Simulation summary

## Co₂Ni₃Si₁₀ (space group C2/m, monoclinic)
PBE results
lattice parameter a: 6.594 Å
lattice constant b: 19.10 Å
c: 3.811 Å

## SnGeSi₂O₈ (space group Cmm2, orthorhombic)
PBE results
lattice parameter a: 6.205 Å
lattice constant b: 6.349 Å
c: 5.808 Å